Formula; Space group; System; Theory; Result
Ca4Au2Ge; R-3m; -; r2SCAN; "lattice constant a 5.067 Å; lattice constant c 25.15 Å"
MgZn3Se3Te; R3m; Cu at the Zn position (CuZn) (site 3 of 3), 1 in 12; r2SCAN; "lattice constant a 4.108 Å; lattice constant c 40.86 Å; mean distance from the doped site to its 4 nearest neighbours 2.507 Å; change in volume per atom -0.934 %"
CuO; P42/mmc; Te at the Cu position (TeCu), 1 in 16; r2SCAN; "lattice constant a 2.935 Å; lattice constant c 5.172 Å; mean distance from the doped site to its 4 nearest neighbours 2.184 Å; change in volume per atom 3.748 %"
V3Mo2; R-3m; -; r2SCAN; "lattice constant a 4.245 Å; lattice constant c 13.57 Å; density 8.110 g/cm³; mean distance to the nearest neighbour 2.597 Å; shortest distance between two atoms 2.591 Å"